Simulation summary

HLE17 predicts that a sheet of YPSe4 (P-1) (2 layers) has an E_vac − E_VBM of 7.31 eV. DFT-HSE06 predicts that the (010) surface of Mg3HfTi2N6 (C2/m) (4.6 Å film) has an E_vac − E_VBM of 4.62 eV. DFT-PBEsol predicts that a Pb3S2Se(010) slab (P21/m, monoclinic) (d_slab = 6.0 Å) has an E_vac − E_VBM of 4.39 eV. HSEsol+SOC gives an YLuO4(010) slab (Cm, monoclinic) (d_slab = 9.1 Å) an E_vac − E_VBM of 4.98 eV. r2SCAN+rVV10 predicts that the (11-20) surface of Sc2CS (P63/mmc) (3.4 Å film) has an E_vac − E_VBM of 4.35 eV. DFT-PBEsol gives a Hg2SnCdSe4(010) slab (Pmn21, orthorhombic) (d_slab = 15.0 Å) an E_vac − E_VBM of 4.63 eV. SCAN+rVV10 gives the (101) surface of BaSr2Sc2O6 (I4/mmm) (12.0 Å film) an E_vac − E_VBM of 4.62 eV. DFT-r2SCAN predicts that an ordered PbSe0.5Te0.5(100) slab (Pmn21, orthorhombic) (d_slab = 6.8 Å) has an E_vac − E_VBM of 4.73 eV. HISS predicts that a Ga2SSeTe(010) slab (Cm, monoclinic) (d_slab = 7.8 Å) has an E_vac − E_VBM of 6.52 eV. DFT-PBEsol gives a SnInYBr6(11-20) slab (P312, trigonal) (d_slab = 7.4 Å) an E_vac − E_VBM of 6.12 eV. DFT-PBEsol gives a Ga2InB2P5(11-20) slab (R3m, rhombohedral) (d_slab = 3.6 Å) an E_vac − E_VBM of 5.58 eV. HISS predicts that a two-dimensional structure of CoSb2O3Br2 (P-1, triclinic) (2 monolayers) (remark: not the ground state) has an E_vac − E_VBM of 7.27 eV. DFT-PBEsol predicts that the (110) surface of SnSiGe2 (Imm2) (11.8 Å film, hydrogen-capped) has an E_vac − E_VBM of 4.48 eV. r2SCAN+SOC predicts that the (100) surface of Ag2GeTe3 (Imm2) (8.9 Å film) has an E_vac − E_VBM of 5.04 eV. HSEsol gives sulfur-site iodine (site 3 of 5) in a sheet of Mo3S5Te (1 of 15 replaced) (remark: doubtful) an E_vac − E_VBM of 4.62 eV. DFT-PBEsol gives a film, in (100) orientation, of AgBS2 (roughly 13 angstroms thick, using the ordered phase's crystallographic axes) an E_vac − E_VBM of 5.72 eV. DFT-r2SCAN predicts that the (010) surface of Ga2Al3As4Sb (Imm2) (8.2 Å film) has an E_vac − E_VBM of 5.09 eV. DFT-PBEsol gives a ZnBe2Se3(010) slab (Cc, monoclinic) (d_slab = 5.6 Å) an E_vac − E_VBM of 5.87 eV. HSE06+D3 gives a two-dimensional structure of PdTi2S6 (P-1, triclinic) (1-layer) an E_vac − E_VBM of 6.15 eV. rev-vdW-DF2 predicts that a two-dimensional structure of TlAsS2 (P-1, triclinic) (2 monolayers) has an E_vac − E_VBM of 5.00 eV. HSEsol predicts that a RhCoAs2(010) slab (P21/m, monoclinic) (d_slab = 3.5 Å) has an E_vac − E_VBM of 5.39 eV. HSEsol gives the (110) surface of Li2BrI (I-42d) (4.3 Å film) an E_vac − E_VBM of 7.65 eV. HSEsol predicts that a ZnMg2O3(100) slab (Cmc21, orthorhombic) (d_slab = 9.8 Å) has an E_vac − E_VBM of 6.51 eV. HSEsol predicts that a (110) film of Pb3S2I2 (about 12 Å thick (on the ordered crystal's own axes), with Sr for the outermost Pb) has an E_vac − E_VBM of 6.14 eV.